Relaxed structures from a DFT study of the aqueous oxidation of the Si-H bond of Si(SiH3)3-H (a cluster model of silicon) by H2O2; 2 further explicit waters

They can include metastable forms and fragments. Learned potentials proposed many of the starting structures.

The reactants' complex (16 H, 4 O and 4 Si atoms, singlet), relaxed in B3LYP-D4 in a continuum of water:
24
pbc="F F F"
Si 1.99 -1.34 0.488
Si 0.302 -0.71 -1.015
Si 0.837 -1.486 -3.164
Si -1.763 -1.601 -0.346
H 0.2 0.775 -1.058
O 0.662 3.008 0.62
O 1.385 2.257 1.615
O -0.631 0.882 2.755
O -2.079 2.192 0.817
H 3.245 -0.592 0.216
H 1.581 -1.093 1.895
H 2.267 -2.793 0.332
H 2.143 -0.936 -3.617
H -0.206 -1.09 -4.148
H 0.931 -2.97 -3.151
H -1.737 -3.08 -0.498
H -2.868 -1.061 -1.183
H -2.046 -1.283 1.078
H 0.91 2.557 -0.209
H 0.669 1.7 2.036
H -0.596 -0.075 2.6
H -1.326 1.218 2.141
H -2.661 2.903 1.127
H -1.21 2.621 0.668

The products' complex (16 H, 4 O and 4 Si atoms, singlet), relaxed in B3LYP-D4 in a continuum of water:
24
pbc="F F F"
Si 0.645 1.57 -2.714
Si -0.418 0.466 -0.927
Si -2.727 0.301 -1.318
Si -0.045 1.673 1.062
H -0.592 -2.002 0.63
O 0.154 -1.103 -0.764
O -0.842 -2.421 1.486
O 2.593 -1.269 0.302
O 1.477 -1.661 2.768
H 0.413 0.856 -3.999
H 0.113 2.954 -2.838
H 2.113 1.648 -2.483
H -3.299 1.666 -1.467
H -3.403 -0.377 -0.179
H -3.007 -0.471 -2.559
H -0.587 3.052 0.925
H 1.409 1.769 1.363
H -0.716 1.016 2.216
H 1.101 -1.182 -0.449
H 1.33 -0.843 3.267
H 3.055 -0.418 0.257
H 2.292 -1.354 1.243
H 0.587 -1.912 2.416
H -1.647 -1.958 1.763

An intermediate (16 H, 4 O and 4 Si atoms, singlet), relaxed in B3LYP-D4 in a continuum of water:
24
pbc="F F F"
Si 2.492 -0.805 0.187
Si 0.447 -0.923 -0.949
Si -1.002 -2.755 -0.628
Si -0.061 0.738 -2.522
H 1.158 -1.747 -2.089
O -0.16 1.24 0.866
O -0.61 -0.117 0.507
O -2.169 2.72 0.491
O 0.45 1.097 3.309
H 3.529 -0.164 -0.675
H 2.984 -2.185 0.472
H 2.506 -0.076 1.489
H -0.177 -3.958 -0.312
H -2.064 -2.68 0.415
H -1.691 -3.044 -1.919
H 1.189 1.25 -3.158
H -0.876 0.147 -3.625
H -0.814 1.93 -2.036
H -0.999 1.847 0.735
H 0.072 1.188 1.882
H -2.988 2.334 0.842
H -2.309 2.784 -0.469
H 1.287 0.606 3.373
H -0.192 0.572 3.815
